Simulation summary

Q: What does TM give for cubic cesium iridium fluoride (Cs2IrF6) (Fm-3m) (under biaxial strain of +1% in the (111) plane)?
A: The total magnetic moment per atom is 0.11 μ_B/atom.

Q: What does DFT-LDA give for tetragonal intermetallic Ir8Fe (I4/mmm)?
A: The total magnetic moment per atom is 0.16 μ_B/atom.

Q: What does LAK give for tetragonal ordered Fe3Sn0.5Ge0.5 (P4/mmm)?
A: The total magnetic moment per atom is 2.03 μ_B/atom.

Q: What does GGA-PBEsol give for orthorhombic perovskite FeTiO3 (remark: not the ground state)?
A: The total magnetic moment per atom is 0.80 μ_B/atom.

Task: estimate the v2-sregTM result for orthorhombic Co2PtSiGe (Amm2) (at 2 gigapascals).
Answer: total magnetic moment per atom 0.00 μ_B/atom

Task: estimate the mTASK result for tetragonal cobalt zinc germanide (Co6ZnGe) (P4/mmm) (FM).
Answer: total magnetic moment per atom 1.36 μ_B/atom

Task: estimate the GGA-PBEsol result for orthorhombic intermetallic Mn2ZnAu3 (Cmmm).
Answer: total magnetic moment per atom 0.00 μ_B/atom

Q: What does GGA-PBEsol give for Ru2CoPt4Cu (P4/mmm) (-1.5% biaxial strain in the (001) plane)?
A: The total magnetic moment per atom is 0.47 μ_B/atom.

Q: What does HSE12s give for tetragonal intermetallic Ni3Cu (I4/mmm) (remark: doubtful: the run may have ended in a false, metastable or unconverged electronic or spin state)?
A: The total magnetic moment per atom is 0.60 μ_B/atom.

Q: What does r2SCAN+rVV10 give for trigonal Mo3VS2Se6 (P3m1)?
A: The total magnetic moment per atom is 0.08 μ_B/atom.

Task: estimate the GGA-PBEsol result for K2NiCl5 (I4mm) (on the lattice of Rb2NiCl5).
Answer: total magnetic moment per atom 0.12 μ_B/atom

Task: estimate the r²SCAN result for Ti2TaNbNi2Al10 (I4/mmm).
Answer: total magnetic moment per atom 0.17 μ_B/atom

Q: What does DFT-LDA give for monoclinic FePS4 (C2/m) (cell parameters taken from FePSe4)?
A: The total magnetic moment per atom is 0.16 μ_B/atom.

Task: estimate the r²SCAN result for tetragonal intermetallic FeCo3Zn4 (P4/mmm) (under biaxial strain of -1.5% in the (001) plane).
Answer: total magnetic moment per atom 0.84 μ_B/atom

Task: estimate the LAK result for NaMnSi2O6 pyroxene (AFM, alternating (001) planes).
Answer: total magnetic moment per atom 0.00 μ_B/atom

Q: What does HSE06+D3 give for C16H24Br4CuN2 (C2)?
A: The total magnetic moment per atom is 0.02 μ_B/atom.

Q: What does DFT-LDA give for orthorhombic intermetallic CoPt2Cu3 (Pmmm) (under biaxial strain of +1.5% in the (001) plane)?
A: The total magnetic moment per atom is 0.38 μ_B/atom.

Q: What does HSE give for CsCl-type UAs?
A: The total magnetic moment per atom is 1.48 μ_B/atom.

Task: estimate the r²SCAN result for tetragonal calcium manganese antimonide (CaMnSb2) (P4/nmm) (under biaxial strain of +3% in the (001) plane).
Answer: total magnetic moment per atom 0.00 μ_B/atom

Q: What does r²SCAN give for rhombohedral rubidium osmium bromide (RbOsBr6) (R-3m) (at 1 gigapascals) (remark: doubtful: two programs disagree under PBEsol)?
A: The total magnetic moment per atom is 0.38 μ_B/atom.

Q: What does CAM-B3LYP give for triclinic Cd2Mn2SSe3 (P1) (under uniaxial strain of +2.4% in the [001] direction, other dimensions fixed)?
A: The total magnetic moment per atom is 0.00 μ_B/atom.

Task: estimate the HSE result for orthorhombic intermetallic Co2Ni2Cu3 (Imm2) (uniaxial strain ∥ [001]: -0.5%).
Answer: total magnetic moment per atom 0.79 μ_B/atom

Task: estimate the GGA-PBEsol result for cubic intermetallic Co3Ga (Pm-3m) (under biaxial strain of -1% in the (001) plane).
Answer: total magnetic moment per atom 0.98 μ_B/atom

Task: estimate the r²SCAN result for tetragonal uranium palladium silicide (UPd2Si2) (I4/mmm) (under biaxial strain of +1.2% in the (001) plane).
Answer: total magnetic moment per atom 0.00 μ_B/atom